Computed values

| crystal | space group | case | method | remark | anisotropic component (A∥ − A$_{iso}$)/2 of the ⁹¹Zr hyperfine tensor [MHz] |
|---|---|---|---|---|---|
| monoclinic ZrO$_2$ | P2$_1$/c, no. 14 | germanium dopant on a zirconium site neighboring a strontium dopant on a zirconium site, charge -1, spin 1/2, about C1 symmetry, nucleus: Zr with 7 O at 2.07 to 2.21 Å, 2.16 Å from the atom with the most spin | HSE06 | this charge is never the stable one; the isotropic part lacks core polarization | 0.31 |